Simulation summary

At the r²SCAN level, CuIrSiS4 [Imma] (T = 300 K) shows a median MFP of heat-carrying phonons of 200 nm, a κ-weighted median phonon speed of 3.2 km/s and a median lifetime of the phonons responsible for heat conduction of 55 ps.